Computed values

amorphous InGaZnO_x (In/Ga/Zn molar ratio 1/2/1), O atom (bonded to 1 In and 2 Ga; 3.83 Å from the defect) at an O vacancy (charge +2; the missing O was bonded to 2 Ga and 1 Zn; nearest metals Ga at 1.9 Å, Zn at 2.3 Å, Ga at 2.6 Å, Zn at 3.2 Å and Zn at 3.2 Å) by LAK on r2SCAN geometries (remark: such values missed their lab check; a learned potential made the glass) -> electric quadrupole coupling constant C_Q of the O-17 nucleus 4.72 MHz
a-InGaO (In:Ga = 1:1), O atom (bonded to 2 In and 1 Ga; 3.48 Å from the defect) at an O vacancy (charge 0; the missing O was bonded to 1 In and 2 Ga; nearest metals Ga at 1.5 Å, In at 1.6 Å, Ga at 2.6 Å, Ga at 3.3 Å and In at 3.4 Å) by HSE06 on r2SCAN geometries (remark: such values missed their lab check; a learned potential made the glass) -> electric quadrupole coupling constant C_Q of the O-17 nucleus 6.65 MHz
amorphous Ga-Zn oxide (Ga:Zn = 1:2), O atom (bonded to 1 Ga and 3 Zn; 2.96 Å from the defect) at an O vacancy (charge 0; the missing O was bonded to 1 Ga and 3 Zn; nearest metals Zn at 1.7 Å, Zn at 1.8 Å, Zn at 1.9 Å, Ga at 3.0 Å and Zn at 3.2 Å) by r2SCAN (remark: such values missed their lab check; a learned potential made the glass; includes a lasting rearrangement of the glass) -> electric quadrupole coupling constant C_Q of the O-17 nucleus 4.31 MHz, η (EFG) 0.35
a-GaZnO (Ga:Zn = 5:1), O atom (bonded to 3 Ga; 3.12 Å from the defect) at an O vacancy holding one H (charge -1; as H on metal; the missing O was bonded to 3 Ga; nearest metals Ga at 1.8 Å, Ga at 1.8 Å, Ga at 2.5 Å, Ga at 3.4 Å and Ga at 3.7 Å) by HSE06 on r2SCAN geometries (remark: such values missed their lab check; a learned potential made the glass; metals trap two of the electrons) -> electric quadrupole coupling constant C_Q of the O-17 nucleus 6.61 MHz
a-GaZnO (Ga:Zn = 2:1), O atom (bonded to 3 Ga; 3.04 Å from the defect) at interstitial H (charge -1; as H on metal; nearest metals Ga at 1.5 Å, Zn at 2.4 Å, Ga at 2.5 Å, Ga at 2.9 Å and Ga at 3.3 Å) by r2SCAN (remark: such values missed their lab check; a learned potential made the glass; usually not the lowest form at this charge; the sign means little, as η is near 1) -> electric quadrupole coupling constant C_Q of the O-17 nucleus -5.47 MHz, η (EFG) 1
amorphous InGaZnO_x (In/Ga/Zn molar ratio 4/1/1), O atom (bonded to 2 In, 1 Ga and 1 Zn at 1.97 to 2.20 Å), quenched sample no. 5, free of defects by r2SCAN (remark: such values missed their lab check; a learned potential made the glass) -> electric quadrupole coupling constant C_Q of the O-17 nucleus 2.69 MHz, η (EFG) 0.30
amorphous InGaZnO_x (In/Ga/Zn molar ratio 3/1/1), O atom (bonded to 4 In at 2.14 to 2.37 Å), quenched sample no. 6, free of defects by HSE06 on r2SCAN geometries (remark: such values missed their lab check; a learned potential made the glass) -> electric quadrupole coupling constant C_Q of the O-17 nucleus -2.99 MHz
amorphous InGaZnO_x (In/Ga/Zn molar ratio 3/2/1), O atom (bonded to 2 Ga and 1 Zn; 3.84 Å from the defect) at interstitial H (charge +1; as a hydroxyl; nearest metals Ga at 2.4 Å, Zn at 2.5 Å, Ga at 2.8 Å, Zn at 2.9 Å and Ga at 3.1 Å) by r2SCAN (remark: such values missed their lab check; a learned potential made the glass) -> electric quadrupole coupling constant C_Q of the O-17 nucleus 5.33 MHz, η (EFG) 0.38
amorphous Ga2O3, O atom (bonded to 3 Ga; 3.81 Å from the defect) at an O vacancy (charge +2; the missing O was bonded to 4 Ga; nearest metals Ga at 2.1 Å, Ga at 2.1 Å, Ga at 2.3 Å, Ga at 2.4 Å and Ga at 3.1 Å) by HSE06 on r2SCAN geometries (remark: such values missed their lab check; a learned potential made the glass) -> electric quadrupole coupling constant C_Q of the O-17 nucleus 5.05 MHz
a-InGaO (In:Ga = 1:2), O atom (bonded to 3 In; 3.55 Å from the defect) at an O vacancy holding two H (charge +2; as one H on metal and a hydroxyl; the missing O was bonded to 3 Ga; nearest metals Ga at 1.8 Å, Ga at 2.3 Å, Ga at 2.7 Å, Ga at 3.0 Å and Ga at 3.0 Å) by r2SCAN (remark: such values missed their lab check; a learned potential made the glass) -> electric quadrupole coupling constant C_Q of the O-17 nucleus 5.70 MHz, η (EFG) 0.59
a-InGaO (In:Ga = 3:1), O atom (of a hydroxyl; neighbours In at 2.24 Å (which has 6 O), In at 2.40 Å (6 O), In at 2.47 Å (6 O); H at 0.977 Å; 0.98 Å from the defect) at interstitial H (charge +1; as a hydroxyl; nearest metals In at 2.4 Å, In at 2.6 Å, In at 2.6 Å, In at 2.8 Å and In at 2.9 Å) by r2SCAN (remark: such values missed their lab check; a learned potential made the glass) -> electric quadrupole coupling constant C_Q of the O-17 nucleus -5.94 MHz, η (EFG) 0.76
a-GaZnO (Ga:Zn = 1:1), O atom (bonded to 3 Ga; 3.47 Å from the defect) at interstitial H (charge -1; as a hydroxyl; nearest metals Ga at 2.3 Å, Zn at 2.4 Å, Zn at 2.6 Å, Zn at 2.7 Å and Zn at 2.9 Å) by LAK on r2SCAN geometries (remark: such values missed their lab check; a learned potential made the glass; metals trap two of the electrons) -> electric quadrupole coupling constant C_Q of the O-17 nucleus 4.88 MHz
amorphous InGaZnO_x (In/Ga/Zn molar ratio 1/3/2), O atom (bonded to 1 In and 2 Ga; to 1 In, 2 Ga and 1 Zn without the defect; 3.23 Å from the defect) at interstitial H (charge -1; as H on metal; nearest metals In at 1.8 Å, In at 2.3 Å, Ga at 2.4 Å, Ga at 2.7 Å and Ga at 3.1 Å) by HSE06 on r2SCAN geometries (remark: such values missed their lab check; a learned potential made the glass; usually not the lowest form at this charge; includes a lasting rearrangement of the glass) -> electric quadrupole coupling constant C_Q of the O-17 nucleus 4.43 MHz
amorphous InGaZnO_x (In/Ga/Zn molar ratio 2/1/3), O atom (neighbours Ga at 1.85 Å (which has 4 O), Zn at 2.06 Å (3 O), In at 2.12 Å (5 O), Zn at 2.16 Å (4 O); 2.47 Å from the defect) at an O vacancy (charge 0; the missing O was bonded to 1 Ga and 2 Zn; nearest metals Ga at 1.4 Å, Zn at 1.5 Å, Zn at 2.1 Å, Zn at 3.1 Å and In at 3.5 Å) by LAK on r2SCAN geometries (remark: such values missed their lab check; a learned potential made the glass) -> electric quadrupole coupling constant C_Q of the O-17 nucleus 3.45 MHz, η (EFG) 0.49
amorphous InGaZnO_x (In/Ga/Zn molar ratio 1/3/6), O atom (bonded to 1 Ga and 3 Zn at 1.89 to 2.33 Å), quenched sample no. 7, free of defects by r2SCAN (remark: such values missed their lab check; a learned potential made the glass) -> electric quadrupole coupling constant C_Q of the O-17 nucleus 2.45 MHz, η (EFG) 0.40
amorphous InGaZnO_x (In/Ga/Zn molar ratio 1/4/1), O atom (bonded to 1 In and 2 Ga; to 2 In and 2 Ga without the defect; 2.61 Å from the defect) at an O vacancy (charge 0; the missing O was bonded to 3 Ga; nearest metals Ga at 2.2 Å, Ga at 2.3 Å, Ga at 2.3 Å, Zn at 2.8 Å and Ga at 3.1 Å) by r2SCAN (remark: such values missed their lab check; a learned potential made the glass; includes a lasting rearrangement of the glass) -> electric quadrupole coupling constant C_Q of the O-17 nucleus 3.70 MHz, η (EFG) 0.40
amorphous InGaZnO_x (In/Ga/Zn molar ratio 2/1/2), O atom (bonded to 1 In, 1 Ga and 1 Zn; 3.12 Å from the defect) at interstitial H (charge -1; as a hydroxyl; nearest metals Zn at 2.5 Å, In at 2.8 Å, In at 3.0 Å, In at 3.1 Å and Zn at 3.2 Å) by r2SCAN (remark: such values missed their lab check; a learned potential made the glass; metals trap two of the electrons, and in HSE06 such forms are almost never as stable as charge +1) -> electric quadrupole coupling constant C_Q of the O-17 nucleus 4.56 MHz, η (EFG) 0.55
a-InGaO (In:Ga = 1:5), O atom (bonded to 1 In and 2 Ga; 3.64 Å from the defect) at an O vacancy holding two H (charge +2; as one H on metal and a hydroxyl; the missing O was bonded to 3 Ga; nearest metals Ga at 1.8 Å, Ga at 2.1 Å, Ga at 2.1 Å, Ga at 3.1 Å and Ga at 3.6 Å) by LAK on r2SCAN geometries (remark: such values missed their lab check; a learned potential made the glass) -> electric quadrupole coupling constant C_Q of the O-17 nucleus 5.42 MHz
amorphous In-Zn oxide (In:Zn = 2:1), O atom (bonded to 3 In and 1 Zn; 3.06 Å from the defect) at interstitial H (charge -1; as H on metal; nearest metals In at 1.8 Å, In at 1.8 Å, In at 3.2 Å, In at 3.5 Å and In at 3.6 Å) by LAK on r2SCAN geometries (remark: such values missed their lab check; a learned potential made the glass; usually not the lowest form at this charge; includes a lasting rearrangement of the glass) -> electric quadrupole coupling constant C_Q of the O-17 nucleus 3.34 MHz
a-InGaO (In:Ga = 2:1), O atom (bonded to 4 In; 3.51 Å from the defect) at an O vacancy holding one H (charge -1; as H on metal; the missing O was bonded to 2 In and 2 Ga; nearest metals In at 1.9 Å, Ga at 2.1 Å, In at 2.2 Å, Ga at 2.3 Å and Ga at 3.4 Å) by r2SCAN (remark: such values missed their lab check; a learned potential made the glass; it may ionize in a larger cell; metals trap two of the electrons, and in HSE06 such forms are almost never as stable as charge +1; includes a lasting rearrangement of the glass) -> electric quadrupole coupling constant C_Q of the O-17 nucleus 4.17 MHz, η (EFG) 0.46
a-InZnO (In:Zn = 1:3), O atom (bonded to 1 In and 3 Zn; 3.63 Å from the defect) at an O vacancy (charge 0; the missing O was bonded to 2 In and 1 Zn; nearest metals In at 2.0 Å, In at 2.1 Å, Zn at 2.6 Å, Zn at 2.8 Å and Zn at 3.4 Å) by r2SCAN (remark: such values missed their lab check; a learned potential made the glass; it may ionize in a larger cell; the sign means little, as η is near 1) -> electric quadrupole coupling constant C_Q of the O-17 nucleus 2.64 MHz, η (EFG) 0.97
a-GaZnO (Ga:Zn = 1:5), O atom (bonded to 1 Ga and 2 Zn; to 1 Ga and 3 Zn without the defect; 2.61 Å from the defect) at an O vacancy holding one H (charge -1; as H on metal; the missing O was bonded to 1 Ga and 3 Zn; nearest metals Zn at 1.6 Å, Zn at 2.2 Å, Zn at 2.2 Å, Ga at 2.3 Å and Zn at 3.3 Å) by HSE06 on r2SCAN geometries (remark: such values missed their lab check; a learned potential made the glass; it may ionize in a larger cell; metals trap two of the electrons, and in HSE06 such forms are almost never as stable as charge +1) -> electric quadrupole coupling constant C_Q of the O-17 nucleus 5.83 MHz
a-InZnO (In:Zn = 1:1), O atom (bonded to 2 In and 2 Zn; 2.74 Å from the defect) at an O vacancy holding one H (charge +1; as H on metal; the missing O was bonded to 1 In and 3 Zn; nearest metals In at 1.8 Å, Zn at 2.1 Å, Zn at 2.3 Å, Zn at 3.1 Å and Zn at 3.3 Å) by r2SCAN (remark: such values missed their lab check; a learned potential made the glass; includes a lasting rearrangement of the glass) -> electric quadrupole coupling constant C_Q of the O-17 nucleus -0.73 MHz, η (EFG) 0.75
amorphous InGaZnO_x (In/Ga/Zn molar ratio 5/1/6), O atom (bonded to 3 In and 1 Zn; 3.84 Å from the defect) at interstitial H (charge -1; as a hydroxyl; nearest metals Zn at 2.4 Å, Zn at 2.4 Å, Zn at 2.4 Å, Ga at 2.6 Å and In at 2.7 Å) by HSE06 on r2SCAN geometries (remark: such values missed their lab check; a learned potential made the glass; it may ionize in a larger cell; metals trap two of the electrons, and in HSE06 such forms are almost never as stable as charge +1; includes a lasting rearrangement of the glass; the sign means little, as η is near 1) -> electric quadrupole coupling constant C_Q of the O-17 nucleus 2.24 MHz
a-InZnO (In:Zn = 1:5), O atom (bonded to 4 Zn; 2.47 Å from the defect) at interstitial H (charge -1; as H on metal; nearest metals Zn at 1.7 Å, Zn at 1.7 Å, Zn at 1.7 Å, Zn at 3.3 Å and Zn at 3.4 Å) by r2SCAN (remark: such values missed their lab check; a learned potential made the glass; usually not the lowest form at this charge) -> electric quadrupole coupling constant C_Q of the O-17 nucleus 1.89 MHz, η (EFG) 0.34
amorphous InGaZnO_x (In/Ga/Zn molar ratio 1/1/2), O atom (bonded to 2 In and 1 Zn; 3.42 Å from the defect) at interstitial H (charge -1; as H on metal; nearest metals Zn at 1.7 Å, In at 2.0 Å, In at 2.8 Å, Zn at 3.1 Å and Ga at 3.4 Å) by r2SCAN (remark: such values missed their lab check; a learned potential made the glass; usually not the lowest form at this charge) -> electric quadrupole coupling constant C_Q of the O-17 nucleus -2.32 MHz, η (EFG) 0.79
a-InZnO (In:Zn = 1:2), O atom (bonded to 2 In and 1 Zn; to 2 In and 2 Zn without the defect; 1.82 Å from the defect) at interstitial H (charge +1; as a hydroxyl; nearest metals Zn at 2.3 Å, In at 2.5 Å, In at 2.6 Å, In at 2.8 Å and In at 2.9 Å) by r2SCAN (remark: such values missed their lab check; a learned potential made the glass) -> electric quadrupole coupling constant C_Q of the O-17 nucleus 4.16 MHz, η (EFG) 0.31
amorphous InGaZnO_x (In/Ga/Zn molar ratio 3/1/2), O atom (neighbours Zn at 1.86 Å (which has 4 O), Zn at 1.95 Å (4 O), Zn at 1.99 Å (4 O), In at 2.45 Å (4 O); 3.61 Å from the defect) at an O vacancy with one H 2.1 Å away (charge -1; as H on metal; the missing O was bonded to 3 In; the metals nearest to the vacant site are In at 1.8 Å, In at 2.1 Å, In at 2.5 Å, In at 3.7 Å and In at 3.7 Å) by r2SCAN (remark: such values missed their lab check; a learned potential made the glass; the structure isn't a minimum in HSE06; it may ionize in a larger cell; metals trap two of the electrons, and in HSE06 such forms are almost never as stable as charge +1) -> electric quadrupole coupling constant C_Q of the O-17 nucleus 1.69 MHz, η (EFG) 0.68
amorphous InGaZnO_x (In/Ga/Zn molar ratio 5/1/3), O atom (bonded to 2 In and 2 Zn; 3.40 Å from the defect) at interstitial H (charge -1; as a hydroxyl; nearest metals Zn at 2.3 Å, Zn at 2.4 Å, In at 2.5 Å, Zn at 2.7 Å and Ga at 2.8 Å) by r2SCAN (remark: such values missed their lab check; a learned potential made the glass; the structure isn't a minimum in HSE06; it may ionize in a larger cell; metals trap two of the electrons, and in HSE06 such forms are almost never as stable as charge +1; includes a lasting rearrangement of the glass) -> electric quadrupole coupling constant C_Q of the O-17 nucleus 2.56 MHz, η (EFG) 0.60
InGaZnO$_4$ (amorphous, low density, 5.24 g/cm³), O atom (bonded to 2 Ga and 1 Zn; 2.44 Å from the defect) at an O vacancy with one H 2.5 Å away (charge -1; as H on metal; the missing O was bonded to 2 In and 2 Zn; the metals nearest to the vacant site are In at 1.7 Å, Zn at 1.8 Å, In at 2.1 Å, Zn at 2.3 Å and Ga at 3.4 Å) by HSE06 on r2SCAN geometries (remark: such values missed their lab check; a learned potential made the glass; it may ionize in a larger cell; metals trap two of the electrons, and in HSE06 such forms are almost never as stable as charge +1) -> electric quadrupole coupling constant C_Q of the O-17 nucleus 6.19 MHz
amorphous InGaZnO_x (In/Ga/Zn molar ratio 2/3/1), O atom (bonded to 2 In, 1 Ga and 1 Zn; 2.88 Å from the defect) at an O vacancy (charge 0; the missing O was bonded to 1 In and 2 Ga; nearest metals Ga at 1.6 Å, In at 1.7 Å, Ga at 2.2 Å, Zn at 2.9 Å and In at 3.1 Å) by r2SCAN (remark: such values missed their lab check; a learned potential made the glass; the sign means little, as η is near 1) -> electric quadrupole coupling constant C_Q of the O-17 nucleus 2.15 MHz, η (EFG) 0.96